compound; space group; method; density [g/cm³]; mean distance to the nearest neighbour [Å]; lattice constant a [Å]; lattice constant c [Å]; mean distance from the Au site to its 11 nearest neighbours [Å]
intermetallic TaAuCu; P6̄m2; r²SCAN; 15.91; 2.608; 4.433; 2.707; 2.769